Simulation summary

r2SCAN+rVV10 predicts that amorphous Ge39Sb19Te22Se20 (remark: a learned potential made the glass; this method failed its lab check; its conductivities tend to be low) has an Allen-Feldman thermal conductivity at 600 K of 0.172 W m⁻¹ K⁻¹.

r2SCAN+rVV10 gives amorphous Ge11As30Te59 (remark: a learned potential made the glass; this method failed its lab check; its conductivities tend to be low) an Allen-Feldman thermal conductivity at 100 K of 0.116 W m⁻¹ K⁻¹, an Allen-Feldman thermal conductivity at 150 K of 0.121 W m⁻¹ K⁻¹, an Allen-Feldman thermal conductivity at 200 K of 0.122 W m⁻¹ K⁻¹, an Allen-Feldman thermal conductivity at 250 K of 0.123 W m⁻¹ K⁻¹, an Allen-Feldman thermal conductivity at 400 K of 0.124 W m⁻¹ K⁻¹ and an Allen-Feldman thermal conductivity at 500 K of 0.124 W m⁻¹ K⁻¹.

r2SCAN+rVV10 predicts that amorphous Si71Mg29 oxide (remark: a learned potential made the glass; this method failed its lab check; its conductivities tend to be low) has an Allen-Feldman thermal conductivity at 100 K of 0.476 W m⁻¹ K⁻¹, an Allen-Feldman thermal conductivity at 150 K of 0.678 W m⁻¹ K⁻¹, an Allen-Feldman thermal conductivity at 200 K of 0.818 W m⁻¹ K⁻¹, an Allen-Feldman thermal conductivity at 250 K of 0.917 W m⁻¹ K⁻¹, an Allen-Feldman thermal conductivity at 400 K of 1.09 W m⁻¹ K⁻¹ and an Allen-Feldman thermal conductivity at 500 K of 1.15 W m⁻¹ K⁻¹.

r2SCAN+rVV10 gives amorphous Ge16Si11P6Se67 (remark: a learned potential made the glass; this method failed its lab check; its conductivities tend to be low) an Allen-Feldman thermal conductivity at 100 K of 0.115 W m⁻¹ K⁻¹, an Allen-Feldman thermal conductivity at 150 K of 0.122 W m⁻¹ K⁻¹, an Allen-Feldman thermal conductivity at 200 K of 0.126 W m⁻¹ K⁻¹, an Allen-Feldman thermal conductivity at 250 K of 0.128 W m⁻¹ K⁻¹, an Allen-Feldman thermal conductivity at 400 K of 0.131 W m⁻¹ K⁻¹ and an Allen-Feldman thermal conductivity at 500 K of 0.131 W m⁻¹ K⁻¹.

r2SCAN+rVV10 gives amorphous (Ta2O5)0.59(Nb2O5)0.41 (remark: a learned potential made the glass; this method failed its lab check; its conductivities tend to be low) an Allen-Feldman thermal conductivity at 100 K of 0.363 W m⁻¹ K⁻¹, an Allen-Feldman thermal conductivity at 150 K of 0.488 W m⁻¹ K⁻¹, an Allen-Feldman thermal conductivity at 200 K of 0.574 W m⁻¹ K⁻¹, an Allen-Feldman thermal conductivity at 250 K of 0.636 W m⁻¹ K⁻¹, an Allen-Feldman thermal conductivity at 400 K of 0.742 W m⁻¹ K⁻¹ and an Allen-Feldman thermal conductivity at 500 K of 0.778 W m⁻¹ K⁻¹.

r2SCAN+rVV10 predicts that amorphous Al38Zr24Ta21Nb17 oxide (remark: a learned potential made the glass; this method failed its lab check; its conductivities tend to be low) has an Allen-Feldman thermal conductivity at 600 K of 1.09 W m⁻¹ K⁻¹.

r2SCAN+rVV10 predicts that amorphous (ZrO2)0.624(Ta2O5)0.156(HfO2)0.22 (remark: a learned potential made the glass; this method failed its lab check; its conductivities tend to be low) has an Allen-Feldman thermal conductivity at 100 K of 0.426 W m⁻¹ K⁻¹, an Allen-Feldman thermal conductivity at 150 K of 0.606 W m⁻¹ K⁻¹, an Allen-Feldman thermal conductivity at 200 K of 0.739 W m⁻¹ K⁻¹, an Allen-Feldman thermal conductivity at 250 K of 0.835 W m⁻¹ K⁻¹, an Allen-Feldman thermal conductivity at 400 K of 0.989 W m⁻¹ K⁻¹ and an Allen-Feldman thermal conductivity at 500 K of 1.04 W m⁻¹ K⁻¹.

r2SCAN+rVV10 gives amorphous Si46N46H8 (at.%, mass density 2.984 g cm⁻³) (remark: a learned potential made the glass; this method failed its lab check; its conductivities tend to be low) an Allen-Feldman thermal conductivity at 600 K of 1.56 W m⁻¹ K⁻¹.

r2SCAN+rVV10 predicts that amorphous (HfO2)0.78(Al2O3)0.22 (remark: a learned potential made the glass; this method failed its lab check; its conductivities tend to be low) has an Allen-Feldman thermal conductivity at 600 K of 1.05 W m⁻¹ K⁻¹.

r2SCAN+rVV10 predicts that amorphous (Al2O3)0.724(SiO2)0.276 (remark: a learned potential made the glass; this method failed its lab check; its conductivities tend to be low) has an Allen-Feldman thermal conductivity at 100 K of 0.527 W m⁻¹ K⁻¹, an Allen-Feldman thermal conductivity at 150 K of 0.830 W m⁻¹ K⁻¹, an Allen-Feldman thermal conductivity at 200 K of 1.06 W m⁻¹ K⁻¹, an Allen-Feldman thermal conductivity at 250 K of 1.23 W m⁻¹ K⁻¹, an Allen-Feldman thermal conductivity at 400 K of 1.53 W m⁻¹ K⁻¹ and an Allen-Feldman thermal conductivity at 500 K of 1.62 W m⁻¹ K⁻¹.

r2SCAN+rVV10 gives amorphous (SiO2)0.75(La2O3)0.25 (remark: a learned potential made the glass; this method failed its lab check; its conductivities tend to be low) an Allen-Feldman thermal conductivity at 100 K of 0.353 W m⁻¹ K⁻¹, an Allen-Feldman thermal conductivity at 150 K of 0.461 W m⁻¹ K⁻¹, an Allen-Feldman thermal conductivity at 200 K of 0.535 W m⁻¹ K⁻¹, an Allen-Feldman thermal conductivity at 250 K of 0.589 W m⁻¹ K⁻¹, an Allen-Feldman thermal conductivity at 400 K of 0.682 W m⁻¹ K⁻¹ and an Allen-Feldman thermal conductivity at 500 K of 0.716 W m⁻¹ K⁻¹.

r2SCAN+rVV10 gives amorphous Hf0.71Al0.29O1.129N0.484 (remark: a learned potential made the glass; this method failed its lab check; its conductivities tend to be low) an Allen-Feldman thermal conductivity at 100 K of 0.371 W m⁻¹ K⁻¹, an Allen-Feldman thermal conductivity at 150 K of 0.525 W m⁻¹ K⁻¹, an Allen-Feldman thermal conductivity at 200 K of 0.649 W m⁻¹ K⁻¹, an Allen-Feldman thermal conductivity at 250 K of 0.743 W m⁻¹ K⁻¹, an Allen-Feldman thermal conductivity at 400 K of 0.904 W m⁻¹ K⁻¹ and an Allen-Feldman thermal conductivity at 500 K of 0.956 W m⁻¹ K⁻¹.

r2SCAN+rVV10 gives amorphous (SiO2)0.817(P2O5)0.124(Al2O3)0.059 (remark: a learned potential made the glass; this method failed its lab check; its conductivities tend to be low) an Allen-Feldman thermal conductivity at 100 K of 0.452 W m⁻¹ K⁻¹, an Allen-Feldman thermal conductivity at 150 K of 0.626 W m⁻¹ K⁻¹, an Allen-Feldman thermal conductivity at 200 K of 0.747 W m⁻¹ K⁻¹, an Allen-Feldman thermal conductivity at 250 K of 0.835 W m⁻¹ K⁻¹, an Allen-Feldman thermal conductivity at 400 K of 0.993 W m⁻¹ K⁻¹ and an Allen-Feldman thermal conductivity at 500 K of 1.05 W m⁻¹ K⁻¹.

r2SCAN+rVV10 gives amorphous Ge23Te44Se33 (remark: a learned potential made the glass; this method failed its lab check; its conductivities tend to be low) an Allen-Feldman thermal conductivity at 100 K of 0.117 W m⁻¹ K⁻¹, an Allen-Feldman thermal conductivity at 150 K of 0.122 W m⁻¹ K⁻¹, an Allen-Feldman thermal conductivity at 200 K of 0.124 W m⁻¹ K⁻¹, an Allen-Feldman thermal conductivity at 250 K of 0.125 W m⁻¹ K⁻¹, an Allen-Feldman thermal conductivity at 400 K of 0.126 W m⁻¹ K⁻¹ and an Allen-Feldman thermal conductivity at 500 K of 0.126 W m⁻¹ K⁻¹.

r2SCAN+rVV10 gives amorphous Si32B10C58 (at.%, mass density 2.629 g cm⁻³) (remark: a learned potential made the glass; this method failed its lab check; its conductivities tend to be low) an Allen-Feldman thermal conductivity at 100 K of 0.501 W m⁻¹ K⁻¹, an Allen-Feldman thermal conductivity at 150 K of 0.804 W m⁻¹ K⁻¹, an Allen-Feldman thermal conductivity at 200 K of 1.02 W m⁻¹ K⁻¹, an Allen-Feldman thermal conductivity at 250 K of 1.18 W m⁻¹ K⁻¹, an Allen-Feldman thermal conductivity at 400 K of 1.42 W m⁻¹ K⁻¹ and an Allen-Feldman thermal conductivity at 500 K of 1.49 W m⁻¹ K⁻¹.

r2SCAN+rVV10 gives amorphous Si71P15Mg14 oxide (remark: a learned potential made the glass; this method failed its lab check; its conductivities tend to be low) an Allen-Feldman thermal conductivity at 100 K of 0.458 W m⁻¹ K⁻¹, an Allen-Feldman thermal conductivity at 150 K of 0.634 W m⁻¹ K⁻¹, an Allen-Feldman thermal conductivity at 200 K of 0.756 W m⁻¹ K⁻¹, an Allen-Feldman thermal conductivity at 250 K of 0.844 W m⁻¹ K⁻¹, an Allen-Feldman thermal conductivity at 400 K of 1.00 W m⁻¹ K⁻¹ and an Allen-Feldman thermal conductivity at 500 K of 1.06 W m⁻¹ K⁻¹.

r2SCAN+rVV10 predicts that amorphous (ZrO2)0.58(HfO2)0.42 (remark: a learned potential made the glass; this method failed its lab check; its conductivities tend to be low) has an Allen-Feldman thermal conductivity at 600 K of 1.10 W m⁻¹ K⁻¹.

r2SCAN+rVV10 predicts that amorphous As19Sb22Se59 (remark: a learned potential made the glass; this method failed its lab check; its conductivities tend to be low) has an Allen-Feldman thermal conductivity at 600 K of 0.162 W m⁻¹ K⁻¹.

r2SCAN+rVV10 predicts that amorphous Hf60Si40 oxynitride with 50% N (remark: a learned potential made the glass; this method failed its lab check; its conductivities tend to be low) has an Allen-Feldman thermal conductivity at 100 K of 0.315 W m⁻¹ K⁻¹, an Allen-Feldman thermal conductivity at 150 K of 0.435 W m⁻¹ K⁻¹, an Allen-Feldman thermal conductivity at 200 K of 0.530 W m⁻¹ K⁻¹, an Allen-Feldman thermal conductivity at 250 K of 0.605 W m⁻¹ K⁻¹, an Allen-Feldman thermal conductivity at 400 K of 0.738 W m⁻¹ K⁻¹ and an Allen-Feldman thermal conductivity at 500 K of 0.784 W m⁻¹ K⁻¹.

r2SCAN+rVV10 predicts that amorphous (SiO2)0.947(Al2O3)0.053 (remark: a learned potential made the glass; this method failed its lab check; its conductivities tend to be low) has an Allen-Feldman thermal conductivity at 600 K of 1.14 W m⁻¹ K⁻¹.

r2SCAN+rVV10 gives amorphous (SnO2)0.64(ZnO)0.25(GeO2)0.11 (remark: a learned potential made the glass; this method failed its lab check; its conductivities tend to be low) an Allen-Feldman thermal conductivity at 600 K of 0.901 W m⁻¹ K⁻¹.

r2SCAN+rVV10 gives amorphous Si29S71 (remark: a learned potential made the glass; this method failed its lab check; its conductivities tend to be low) an Allen-Feldman thermal conductivity at 600 K of 0.252 W m⁻¹ K⁻¹.

r2SCAN+rVV10 predicts that amorphous (Ta2O5)0.55(HfO2)0.264(ZrO2)0.186 (remark: a learned potential made the glass; this method failed its lab check; its conductivities tend to be low) has an Allen-Feldman thermal conductivity at 600 K of 0.853 W m⁻¹ K⁻¹.

r2SCAN+rVV10 predicts that amorphous (ZrO2)0.67(SiO2)0.33 (remark: a learned potential made the glass; this method failed its lab check; its conductivities tend to be low) has an Allen-Feldman thermal conductivity at 100 K of 0.428 W m⁻¹ K⁻¹, an Allen-Feldman thermal conductivity at 150 K of 0.594 W m⁻¹ K⁻¹, an Allen-Feldman thermal conductivity at 200 K of 0.711 W m⁻¹ K⁻¹, an Allen-Feldman thermal conductivity at 250 K of 0.794 W m⁻¹ K⁻¹, an Allen-Feldman thermal conductivity at 400 K of 0.931 W m⁻¹ K⁻¹ and an Allen-Feldman thermal conductivity at 500 K of 0.975 W m⁻¹ K⁻¹.

r2SCAN+rVV10 predicts that amorphous Ge5Sb27Te56S12 (remark: a learned potential made the glass; this method failed its lab check; its conductivities tend to be low) has an Allen-Feldman thermal conductivity at 100 K of 0.141 W m⁻¹ K⁻¹, an Allen-Feldman thermal conductivity at 150 K of 0.146 W m⁻¹ K⁻¹, an Allen-Feldman thermal conductivity at 200 K of 0.149 W m⁻¹ K⁻¹, an Allen-Feldman thermal conductivity at 250 K of 0.150 W m⁻¹ K⁻¹, an Allen-Feldman thermal conductivity at 400 K of 0.151 W m⁻¹ K⁻¹ and an Allen-Feldman thermal conductivity at 500 K of 0.151 W m⁻¹ K⁻¹.

r2SCAN+rVV10 gives amorphous (Ta2O5)0.29(Al2O3)0.237(HfO2)0.473 (remark: a learned potential made the glass; this method failed its lab check; its conductivities tend to be low) an Allen-Feldman thermal conductivity at 600 K of 0.897 W m⁻¹ K⁻¹.

r2SCAN+rVV10 gives amorphous (In2O3)0.67(Al2O3)0.33 (remark: a learned potential made the glass; this method failed its lab check; its conductivities tend to be low) an Allen-Feldman thermal conductivity at 600 K of 0.895 W m⁻¹ K⁻¹.

r2SCAN+rVV10 gives an amorphous solid of 12.5% H, 87.5% Si by atoms, at 2.4 g/cm³ (remark: a learned potential made the glass; this method failed its lab check; its conductivities tend to be low) an Allen-Feldman thermal conductivity at 100 K of 0.424 W m⁻¹ K⁻¹, an Allen-Feldman thermal conductivity at 150 K of 0.554 W m⁻¹ K⁻¹, an Allen-Feldman thermal conductivity at 200 K of 0.631 W m⁻¹ K⁻¹, an Allen-Feldman thermal conductivity at 250 K of 0.678 W m⁻¹ K⁻¹, an Allen-Feldman thermal conductivity at 400 K of 0.742 W m⁻¹ K⁻¹ and an Allen-Feldman thermal conductivity at 500 K of 0.759 W m⁻¹ K⁻¹.

r2SCAN+rVV10 predicts that amorphous (Ta2O5)0.282(SiO2)0.397(HfO2)0.321 (remark: a learned potential made the glass; this method failed its lab check; its conductivities tend to be low) has an Allen-Feldman thermal conductivity at 600 K of 0.742 W m⁻¹ K⁻¹.

r2SCAN+rVV10 gives amorphous (HfO2)0.785(Al2O3)0.105(ZrO2)0.11 (remark: a learned potential made the glass; this method failed its lab check; its conductivities tend to be low) an Allen-Feldman thermal conductivity at 600 K of 1.01 W m⁻¹ K⁻¹.

r2SCAN+rVV10 gives amorphous In76Si24 oxide (remark: a learned potential made the glass; this method failed its lab check; its conductivities tend to be low) an Allen-Feldman thermal conductivity at 100 K of 0.393 W m⁻¹ K⁻¹, an Allen-Feldman thermal conductivity at 150 K of 0.503 W m⁻¹ K⁻¹, an Allen-Feldman thermal conductivity at 200 K of 0.577 W m⁻¹ K⁻¹, an Allen-Feldman thermal conductivity at 250 K of 0.627 W m⁻¹ K⁻¹, an Allen-Feldman thermal conductivity at 400 K of 0.706 W m⁻¹ K⁻¹ and an Allen-Feldman thermal conductivity at 500 K of 0.730 W m⁻¹ K⁻¹.

r2SCAN+rVV10 predicts that amorphous Ti68Zr32 oxide (remark: a learned potential made the glass; this method failed its lab check; its conductivities tend to be low) has an Allen-Feldman thermal conductivity at 600 K of 1.31 W m⁻¹ K⁻¹.